Calculated properties

ZnS in F-43m, cubic, shear displacement of 1/2[1-10] across the (111) slip plane, shuffle set, 3% tensile strain normal to the slip plane, including work against the constant normal stress by LDA on r2SCAN geometries (remark: not checked against measurements) -> unstable stacking fault energy γ_usf with relaxation only normal to the slip plane 993 mJ/m²
unsaturated bond on a Si atom bonded to three other Si atoms, close to the interface of SiO2 on Si(001), model 3, 0.8 Å into the Si from interface 2, total charge -1, reaction: Si-H + H in a bond of the channel → bare Si + H2 by HSE06 + transition-state theory with a kT/h prefactor (remark: one path at one site in one model; the bonds that change differ from those named; the reactants have a lower arrangement; this method missed its lab check) -> log10 of the forward rate constant (s⁻¹) from the ZPE-corrected barrier at 125 °C 3.4, log10 of the forward rate constant (s⁻¹) from the ZPE-corrected barrier at 400 °C 7.5